DFT results

Calculations on a Si atom (bonded to 2 O at 1.68 to 1.86 Å and 2 Si at 2.38 Å; 4.7 Å from the defect's centre; 2.2 Å into the Si from the interface) at a Si vacancy (charge +2; 2.1 Å into the Si from the interface) in a stack of SiO2 on Si(001) under 1.5% biaxial tensile strain with HSE06 ΔSCF (remark: atoms' shifts narrowly missed their lab check; one small model of the interface; atoms move off their sites; the frozen core made Si's shifts 12% too large in test molecules) yield a Si 2p core-level shift (CLS) referenced to the same atom in the defect-free cell of 2.18 eV.
Calculations on a Si atom (bonded to 1 H at 1.59 Å and 3 Si at 2.33 to 2.34 Å; bonded to the added H; 7.0 Å into the Si from the Si/SiO2 interface at the channel's upper face) at interstitial H (charge +1; 7.8 Å into the Si from the Si/SiO2 interface at the channel's lower face) in a stack of film of Hf0.5Zr0.5O2 on SiO2-covered Si(001) with HSE06 ΔSCF (remark: atoms' shifts narrowly missed their lab check; one small model of the interface; the frozen core made Si's shifts 12% too large in test molecules) yield a Si 2p core-level shift (CLS) referenced to the same atom in the defect-free cell of 1.05 eV.